First-principles data

Crystal	Space group	Case	Method	Remark	Result
In-site-doped InP (F-43m) with 6.1×10²⁰ Pb atoms per cm³ (3.12% of that sublattice)	-	periodic array of neutral dopants, at the undoped r2SCAN+rVV10 lattice, no spin-orbit coupling	TASK on r2SCAN geometries	not checked against measurements	calculated mean energy of the majority-spin in-gap impurity band above the valence band maximum 1.16 eV; calculated minimum energy E_min of the impurity-derived majority-spin gap states (vs. VBM) 0.87 eV; calculated top of the majority-spin in-gap impurity band relative to the VBM 1.22 eV; electron occupancy of the in-gap impurity band in the majority-spin channel 99 %; Pb character of the majority-spin in-gap impurity band 28 %; percentage of the dopant-induced majority-spin band in the gap residing on the atoms next to lead 51 %
β-Ga2O3	C2/m	Ti on Ga's site next to Zn on Ga's site, in its lowest form at each charge	DD-r2SCAN	not checked against measurements	lowest principal elastic dipole moment at charge 0 (positive sign: defect expands the lattice) 5.4 eV; second-largest principal component of the elastic dipole tensor for charge state 0 (positive if the defect expands the lattice) 5.9 eV; P_1 in the 0 charge state (elastic dipole principal values ordered P_1 ≥ P_2 ≥ P_3, positive for dilatation of the crystal) 6.6 eV
Au_i in amorphous Ta2N	-	relaxed from the largest voids, mean over sites	RPBE on r2SCAN geometries	the same calculation in r2SCAN missed its lab check; a learned potential made the glass; other atoms move most in some hops; an estimate, as the glass settled further at some sites; some hops don't start from their lowest state; single hops understate the barrier to diffusion	E_sol(TS) of the lowest-barrier hop, ref. bulk Au 2.20 eV
alpha-Al2O3	-	Tc replacing Al, in its lowest form at each charge	HSE06	the supercell may bias an open shell's anisotropy; not checked against measurements	(0/-1) charge transition level above the VBM at -1.5% hydrostatic volume change 5.516 eV; (0/-1) charge transition level above the VBM at +1.5% hydrostatic volume change 5.428 eV; CTL (0/-1) referenced to the valence band edge, -2% in-plane biaxial strain on (001) 5.474 eV; CTL (0/-1) referenced to the valence band edge, +2% in-plane biaxial strain on (001) 5.227 eV; Fermi level above E_V at which the stable charge state changes between 0 and -1, for the lowest-energy defect orientation at -1% strain under uniaxial stress along [100] 5.483 eV; Fermi level above E_V at which the stable charge state changes between 0 and -1, for the lowest-energy defect orientation at +1% strain under uniaxial stress along [100] 5.436 eV
cubic ordered AlSb0.75As0.25	P-43m, cubic	Pt replacing Al, an ordered alloy	HSE06	a charge may not be stable	lowest thermodynamically stable charge state -2 e
an N vacancy with added H near the interface of Al2SiO5 on GaN(0001)	-	0.8 Å into the GaN from interface 2, the N face, (000-1), of GaN against Al2SiO5	r2SCAN	one site in one model; includes a wider rearrangement of the stack; its depth differs with its charge; not checked against measurements	energy required to remove the H atom to a free neutral atom at fixed defect charge 0 3.21 eV; binding energy relative to an isolated H atom with the Fermi level at the conduction band minimum of GaN (positive = bound) 2.77 eV
Si-O hydrolysis of SiF3-OTi(OH)3 (Ti silicate cluster) aided by H3PO4(aq)	-	3 further explicit waters, etchant at 1 mol/L, an alternative to the lowest path found, associative path	ωB97M-V/C-PCM//B3LYP-D4	this method missed its lab check; the metal has fewer neighbors than in many solids, so may react far more easily than its film; the metal may hold too few waters; forms with a further bridge, which can be much lower, were left out	ΔG‡(25 °C, largest rise from reactants or any earlier minimum) 71.8 kJ mol⁻¹
monoclinic HfO2	P2_1/c, monoclinic	Ti-S pair (Ti(Hf)–S(O)), charge -2, spin 1, on the O site with 3 Hf at a mean 2.08 Å, about C1 symmetry, nucleus: Ti with 6 O at 2.16 to 2.31 Å and 1 S at 2.33 Å, part of the defect and with the most spin	HSE06	not checked against measurements	e²qQ/h of ⁴⁷Ti -35.0 MHz; EFG asymmetry (V_xx − V_yy)/V_zz 0.17
ZrC	Fm-3m	Sn migration by the interstitial mechanism	PBEsol on r2SCAN geometries	not checked against measurements	barrier to long-range 3D migration 4.05 eV; solution energy at the highest saddle point, relative to bulk Sn 12.19 eV; energy of the true interstitial relative to the lowest-energy configuration, in which it occupies a host site 2.57 eV; interstitial migration energy E_m along a path that never takes a substitutional site 1.48 eV
bare NiAl(110)	-	ordered monolayer of the phosphonic acid C7H9O3P (R-PO(OH)2 → RPO3H* + ½ H2, R = benzyl)	r2SCAN+rVV10 on rev-vdW-DF2 geometries	not checked against measurements; a small difference, which magnifies errors	incremental reaction energy per added molecule (3.46 → 4.33 nm⁻², negative if exothermic) -2.5 eV
gaseous AsBr	-	name: arsenic monobromide	binary-encounter-Bethe (BEB) theory on G0W0 levels//ωB97X-D3(BJ)	not checked against measurements	electron-impact ionization rate constant (Maxwellian EEDF, T_e = 2 eV) 4.6e-16 m³/s; electron-impact ionization rate constant (Maxwellian EEDF, T_e = 3 eV) 3.2e-15 m³/s; electron-impact ionization rate constant (Maxwellian EEDF, T_e = 5 eV) 1.8e-14 m³/s; electron-impact ionization rate constant (Maxwellian EEDF, T_e = 10 eV) 7.7e-14 m³/s
monoclinic ZrO2	-	O-Si pair (O(i)–Si(Zr)), charge +1, spin 1/2, about C1 symmetry, nucleus: Zr with 7 O at 2.06 to 2.25 Å, 3.01 Å from the atom with the most spin	r2SCAN on HSE06 geometries	-	Voronoi spin population of the atom 0.001 electrons
a bilayer of SnSSe (S-Sn-Se from the bottom) on ZrS2 in AbC AbC stacking	-	sites lettered from the bottom, anions in capitals, strained to a common lattice	optB86b-vdW	not checked against measurements	valence band maximum with respect to the top-surface vacuum level -5.966 eV; conduction band edge E_c relative to the vacuum level on the upper side -5.273 eV
amorphous In-Ga-Zn-O (In:Ga:Zn = 3:1:1)	-	O atom (bonded to 3 In and 1 Ga; 2.56 Å from the defect) at interstitial H (charge -1; as a hydroxyl; nearest metals In at 2.6 Å, Zn at 2.8 Å, In at 2.8 Å, In at 2.9 Å and In at 3.0 Å)	r2SCAN	such values missed their lab check; a learned potential made the glass; it may ionize in a larger cell; metals trap two of the electrons, and in HSE06 such forms are almost never as stable as charge +1; includes a lasting rearrangement of the glass; the sign means little, as η is near 1	¹⁷O quadrupole coupling constant (C_Q) -1.43 MHz; electric-field-gradient (EFG) asymmetry η 0.90
a-GaZnO (Ga:Zn = 1:2)	-	O atom (bonded to 4 Zn; 3.41 Å from the defect) at an O vacancy (charge +2; the missing O was bonded to 1 Ga and 2 Zn; nearest metals Zn at 1.7 Å, Ga at 2.6 Å, Zn at 3.1 Å, Zn at 3.2 Å and Ga at 3.3 Å)	HSE06 on r2SCAN geometries	such values missed their lab check; a learned potential made the glass	¹⁷O quadrupole coupling constant (C_Q) -2.41 MHz
SiI3OCH(CH2N(CH3)2)(CH3) on the Ni/Si-terminated (010) surface of NiSi (axes b < a < c)	-	-	rev-vdW-DF2	the surface itself rearranges	minimum bond length from adsorbed-species nitrogen to surface silicon 2.09 Å; minimum bond length from adsorbed-species iodine to surface nickel 2.69 Å; maximum C-C bond length within the adsorbate 1.53 Å; longest carbon-nitrogen bond length in the adsorbate 1.51 Å; C–O bond length in the adsorbate 1.44 Å; O–Si bond length in the adsorbate 1.63 Å
alpha-quartz SiO2	P3_221, trigonal	P-P pair (P(Si)–P(Si)), net spin 0 μB at charge +2 and 1 μB at charge +1	DD-r2SCAN	one charge is never the lowest (negative U); the pair isn't bound at some charges	E(2+/+) - E_VBM 6.52 eV; E_CBM - E(2+/+) 4.06 eV
a-InGaO (In:Ga = 1:5)	-	O atom (neighbours Ga at 1.89 Å (which has 5 O), Ga at 1.95 Å (6 O), Ga at 2.02 Å (5 O)), defect-free, quenched sample 8, 1 eV broadening, energy scale calibrated to ZnO's measured peak	r2SCAN with half a core hole	such values missed their lab check; a learned potential made the glass	E_onset (O K-edge, σ = 0.25 Mb) 532.00 eV; center of gravity of the O K-edge absorption from 528 to 548 eV 539.12 eV; energy of the 1st of 5 peaks in the oxygen K-edge X-ray absorption spectrum 534.5 eV; photon energy of O K-edge absorption peak 2 of 5 536.6 eV; position of the 3rd of 5 oxygen K-edge X-ray absorption peaks 540.1 eV; O K-edge XANES peak energy (peak 4 of 5) 541.9 eV
porous carbon-doped oxide (SiCOH) with a methyl-to-silicon ratio of 2:3 (Si27C18O45H54 supercell)	-	reaction Si-O + CH3OH → Si-OCH3 + H-O of one molecule with one Si-O bond, at one 1.61 Å bond picked as typical, with the attacked Si bonded to 4 O, and the leaving O to 2 Si at an angle of 143° to the bond, at the transition state	r2SCAN+rVV10	the glass is a bond-switching model; the highest of 2 saddles	d(Si–O) between the attacked and leaving atoms 2.05 Å; distance from the molecule-derived O to the attacked Si site 1.70 Å; distance between the O of the molecule and the transferred H 2.28 Å; internuclear distance r from the migrating H to the leaving-group O 0.97 Å
near-interfacial O-site C in a heterostructure of amorphous Al2O3 on bixbyite-phase In2O3(001)	-	6.2 Å into the bixbyite In2O3 from interface 1	HISS	one site in one model; a metastable level in HSE06; includes a wider rearrangement of the stack; the same calculation in HSE06 missed its lab check	+3/+2 transition level above the VBM of bixbyite In2O3 2.81 eV
Pd at the hcp Ru Σ7 (21-30)[0001] symmetric tilt GB	-	one solute atom per 0.61 nm²	r2SCAN	this method missed its lab check	energy change on moving the solute from a substitutional site in bulk Ru to the most stable segregation site -0.82 eV
PtSSe stacked AbC AcB on a PtSe2 layer, its S side down and Se side up (S-Pt-Se)	-	sites lettered from the bottom, anions in capitals, strained to a common lattice	rev-vdW-DF2	not checked against measurements	change in electrostatic potential from the bottom vacuum to the top vacuum 536.6 mV; rigid-layer shear mode frequency 17.9 1/cm; interlayer breathing frequency ω_LB in the rigid-layer model 28.6 1/cm
hydroxylated wurtzite ZnO(10-10) slab with surface densities of 3.0 terminal OH, 3.0 bridging OH and 3.0 H2O per nm²	-	O atom (in CHO2; bonded to C, and to Zn of the surface) of reacted HCOOH (split into CHO2 (on Zn) and H (on O)), coverage 0.75 per nm²	HSE06 ΔSCF on r2SCAN+rVV10 geometries	other products may be lower	O 1s BE (vs. E_vac of the adsorbate-free surface, one-point calibration to experiment) 536.53 eV; O 1s relative binding energy (substrate line set to zero) 1.58 eV
gallium nitride GaN	-	Zn-Sc pair (Zn(Ga)–Sc(Ga)), charge 0, spin 1/2, about Cs symmetry, nucleus: Ga with 4 N at 1.93 to 1.96 Å, 1.95 Å from the atom with the most spin, mean of 2 alike	DD-PBE0 on HSE06 geometries	-	⁶⁹Ga quadrupole coupling constant 12.9 MHz; Voronoi spin population of the atom -0.004 electrons